Calculated properties

At the r2SCAN on HSE06 geometries level, the In<sub>Hf</sub>–Sn<sub>Hf</sub> complex in monoclinic hafnium(IV) oxide (No. 14) (charge 0, spin 1/2, about C1 symmetry, nucleus: Hf with 7 O at 2.04 to 2.22 Å, 2.22 Å from the atom with the most spin) (remark: a lower, rearranged state exists; the isotropic part lacks core polarization) shows a ¹⁷⁷Hf isotropic hyperfine parameter a<sub>iso</sub> of -14.7 MHz and a ¹⁷⁷Hf anisotropic hyperfine parameter b (A∥ = a + 2b) of -0.62 MHz. According to DD-RSH-CAM, Sn on As's site in Al8SbAs7 (F-43m) (an ordered alloy, on the 24g site with 4 Al neighbours at a mean 2.47 Å) (remark: this method missed its lab check on levels) has a PL band width W(300 K) for electron capture by the 0 state of 0.30 eV.